Simulation summary

Compound & Case & Theory & Remark & Result \\
\hline
GaN(0001) with its top Ga layer fully capped by OH and H$_{2}$O in a 3:1 ratio & C atom (in C2H5Zn; bonded to 3 H and C) of the adsorbed product of the step O-H* + ZnEt2 → O-ZnEt* + C2H6, coverage 0.95 per nm² & r2SCAN on r2SCAN+rVV10 geometries & the slab has an unscreened polarization field; the surface is metastable, as it has a lower form; the product may have lower forms & Bader charge of C (ground state) 0.04 e; Bader charge of C (with the core hole, counting its charge) -1.08 e; adsorbate's gain of Bader electrons with the core hole (which overstates the charge transfer) 0.10 \\
amorphous In-Ga-Zn oxide (In:Ga:Zn = 1:4:1) & O atom (bonded to 1 In and 2 Ga at 1.83 to 2.13 Å), defect-free, quenched sample 6 & r2SCAN with semicore states & such values missed their lab check; a learned potential made the glass & quadrupole coupling C_Q of ¹⁷O 4.95 MHz \\